At the r2SCAN+rVV10//rev-vdW-DF2 level, CF3CHO adsorbed on Rh(211) (remark: the same calculation in rev-vdW-DF2 missed its lab check on binding energies; the slab's lower magnetic state isn't used) shows a harmonic free energy of adsorption at 10 Pa and 200 °C of -0.53 eV, a harmonic free energy of adsorption at 10 Pa and 300 °C of -0.26 eV and a harmonic free energy of adsorption at 10 Pa and 400 °C of 0.01 eV. According to PBEsol ΔSCF on HSE06 geometries, an N atom (bonded to 1 H at 1.01 Å and 2 Si at 1.67 to 1.68 Å; 6.7 Å into the amorphous Si3N4 from the interface) in a stack of SiO<sub>2</sub> film on Si<sub>3</sub>N<sub>4</sub> (remark: atoms' shifts narrowly missed their lab check; one small model of the interface) has a N 1s chemical shift from the average binding energy in the bulk-like region of the amorphous Si<sub>3</sub>N<sub>4</sub> of -0.04 eV, an initial-state ΔBE(N 1s) vs. mean line in the a-Si<sub>3</sub>N<sub>4</sub> interior of -0.51 eV and a total minus initial-state N 1s core-level shift (both relative to the mean line inside the amorphous Si<sub>3</sub>N<sub>4</sub>) of 0.47 eV. At the ωB97M-V/SMD//B3LYP-D4 with no outer waters level, the triply charged cation [Al(NH<sub>2</sub>OH)(H<sub>2</sub>O)<sub>5</sub>]³⁺ in water (octahedral, singlet, ligand bound by 1 O on N, protonated at amine N; ligand, in any protonation state: hydroxylamine) shows an IAO net charge q(Al) of 1.55 e, a net charge on the NH<sub>2</sub>OH ligand from IAO population analysis of 0.30 e, a ⟨q<sub>IAO</sub>⟩ of the H₂O ligands of 0.23 e and an IAO partial charge of the most positively charged hydrogen atom of 0.461 e. At the scalar-relativistic Hartree-Fock level, an isolated pair of neutral Na and W atoms (lowest electronic state found, relative to the separate atoms) (remark: not checked against measurements) shows an interaction energy ΔE<sub>int</sub> at 0.25 Å of 7765.0 eV, an interaction energy ΔE<sub>int</sub> at 0.3 Å of 4953.3 eV, an interaction energy ΔE<sub>int</sub> at 0.35 Å of 3291.3 eV, an interaction energy ΔE<sub>int</sub> at 0.4 Å of 2281.1 eV, an interaction energy ΔE<sub>int</sub> at 0.45 Å of 1630.8 eV and an interaction energy ΔE<sub>int</sub> at 0.5 Å of 1186.9 eV. At the PBE0-D3(BJ)//ωB97X-D3(BJ) level, gaseous AsH(vinyl) (name: hydrido(vinyl)arsenic) (remark: not checked against measurements) shows an ionisation energy (vertical) of 8.21 eV, an adiabatic ionization energy of 8.18 eV, an EA_vert of 1.12 eV, an electron affinity E(optimized neutral) − E(optimized anion) of 1.21 eV and an anion VDE of 1.21 eV. According to transition-state theory on HSE06-D3(BJ)//r2SCAN+rVV10, trichloro(cyclopentadienyl)hafnium adsorbed on amorphous SiO<sub>2</sub> with 4.1 OH/nm² (1.45 nm² supercell) (remark: not checked against measurements; one patch of a glass that a learned potential made; the slab has a lower form) has an activation energy for molecular desorption from the Arrhenius equation at 250 °C of 1.06 eV, a log10 of the first-order rate constant for molecular desorption in s⁻¹ at 150 °C of 6.4, a log10 of the first-order rate constant for molecular desorption in s⁻¹ at 250 °C of 8.8, a log10 of the first-order rate constant for molecular desorption in s⁻¹ at 350 °C of 10.5 and a log10 of the first-order rate constant for molecular desorption in s⁻¹ at 450 °C of 11.6. According to HSE, a Ti<sub>i</sub> center in 3C-silicon carbide in F-43m (each chemical potential set to the energy per atom of the pure element) (remark: a lower state may be missing; a hybrid suits this metal reservoir poorly; not checked against measurements) has a defect formation energy at mid-gap of 5.46 eV, a stable charge state q at midgap E<sub>F</sub> of 3 e, a ΔE<sub>f</sub>(q = +4) with the Fermi energy at the VBM of 1.31 eV, a ΔE<sub>f</sub>(q = +3) with the Fermi energy at the VBM of 2.12 eV, a ΔE<sub>f</sub>(q = +2) with the Fermi energy at the VBM of 3.32 eV and a ΔE<sub>f</sub>(q = +1) with the Fermi energy at the VBM of 4.98 eV. According to rev-vdW-DF2, breakdown of CH<sub>2</sub>CH(C)O already adsorbed on molybdenum (321) into CH<sub>2</sub>CHO* and adsorbed C has a d<sub>TS</sub>(C–C) of the breaking bond of 2.06 Å, a magnitude of the imaginary frequency at the transition state in the rigid-slab approximation of 223 1/cm, a net Bader charge of the adsorbate at the transition state of -1.88 e and a change in forward activation energy on including zero-point energy of -0.02 eV. According to ωB97M-V/SMD//B3LYP-D4, the aqueous cleavage of the Ga-O bond of Ga(OH)F(H2O)-OGa(OH)2(H2O) (a cluster model of Ga2O3) by HCl (3 further explicit waters, etchant at 1 mol/L, its parts already together, a path on which the metal first binds the new group) (remark: this method missed its lab check; the metal has fewer neighbors than in many solids, so may react far more easily than its film; the metal may hold too few waters; ωB97M-V's barriers on metals are below measured ones; forms with a further bridge, which can be much lower, were left out) has a ΔG‡ at 25 °C (maximum rise in G from the reactants or any prior minimum) of 40.8 kJ mol⁻¹ and a log10(k<sub>Eyring</sub>/s⁻¹) per bond at 25 °C with 1 mol/L pre-associated etchant of 5.6. At the rev-vdW-DF2//r2SCAN+rVV10 level, tricarbonyl(trimethylenemethane)ruthenium adsorbed on a full inhibitor layer of diethyl sulfide (bound by Et2S → C4H9S* + ½ H2; 2.7 per nm²), less one molecule per cell, on bare Cu(111) surface (1.48 nm² supercell) (remark: not checked against measurements; the inhibitors move aside, over an unknown barrier) shows a non-dissociative adsorption energy (negative if bound) of -0.22 eV. At the r2SCAN-D4/SMD//B3LYP-D4 with no outer waters and a literature proton hydration energy level, the aqueous half-reaction [Au(OH)(H2O)3]²⁺ + 2 e⁻ ⇌ [Au(OH)(H2O)] + 2 H2O (remark: the same calculation in ωB97M-V/SMD missed its lab check; the method's mean absolute error on like measurements is 0.26 V) shows an E⁰ vs. standard hydrogen electrode of 1.47 V. At the ωB97M-V//ωB97X-D3(BJ) level, gaseous HfCl3(OSiH3) (name: trichloro(siloxo)hafnium) shows a Hf 5d AO contribution to the excess-electron MO (optimized anion) of 59 %, a Hf 6s AO contribution to the excess-electron MO (optimized anion) of 24 %, a Cl 3p AO contribution to the excess-electron MO (optimized anion) of 7 %, a share of the attached electron's orbital in the relaxed anion not accounted for by the isolated atoms' occupied shells of 8 % and a r<sub>rms</sub> (added-electron orbital, anion at its optimized geometry) of 1.8 Å. At the transition-state theory on optB88-vdW//r2SCAN+rVV10 level, the reaction HfCp(NMe2)3 → C11H22HfN3* + H* (by C-H scission; HfCp(NMe2)3 = (cyclopentadienyl)tris(dimethylamido)hafnium) at a full inhibitor layer of C6H6 (bound by C6H6 → C6H5* + ½ H2; 2.7 per nm²), less one molecule per cell, on bare W(110) (1.48 nm² cell, gas at 10 Pa) (remark: not checked against measurements; with estimated vibrations) shows an E<sub>a</sub>(from adsorbed state, 250 °C) in the Arrhenius rate law of 1.08 eV, a log k (base 10, k in s⁻¹) for the surface reaction from the adsorbed state at 250 °C of 2.7, a log10 of the rate constant of the reverse reaction in s⁻¹ at 250 °C of 2.4 and a log10 of the reaction probability at 250 °C of -4.1. At the r²SCAN level, Cl<sub>i</sub> migration in C (carbon) in Fd-3m (path: the lowest for long-range travel, charge +1) (remark: this method missed its lab check) shows an E<sub>m</sub>(ΔV/V<sub>0</sub> = -1.5%, hydrostatic strain) of 0.682 eV, an E<sub>m</sub>(ΔV/V<sub>0</sub> = +1.5%, hydrostatic strain) of 0.683 eV, a lowest migration barrier over all orientations under +2% biaxial strain in the (001) plane of 0.382 eV, an E<sub>m</sub> under [110] uniaxial stress at -1% strain (most favourable orientation) of 0.672 eV and an E<sub>m</sub> under [110] uniaxial stress at +1% strain (most favourable orientation) of 0.793 eV. At the r²SCAN level, an O atom (bonded to 3 In and 1 Zn; 3.31 Å from the defect) at interstitial H (charge +1; as a hydroxyl; nearest metals In at 2.6 Å, In at 2.7 Å, Zn at 2.9 Å, In at 3.2 Å and In at 3.3 Å) in a-InGaZnO (In:Ga:Zn = 4:2:3) (remark: such values missed their lab check; a learned potential made the glass) shows a ¹⁷O C_Q of 2.39 MHz and a quadrupolar asymmetry parameter η<sub>Q</sub> of 0.75. At the r2SCAN on r2SCAN+rVV10 geometries level, a Zr atom (in C9H17N2Zr; bonded to 2 N and 5 C, and to O of the surface) of reacted ZrCp(NMe2)3 (split into C9H17N2Zr (on O and Zn) and C2H6N (on Ga)) on bare a-InGaZnO<sub>4</sub> surface (0.86 nm⁻² coverage) (remark: one small patch, and a learned potential made the glass; other products may be lower) shows a ground-state Bader charge of Zr of 2.35 e.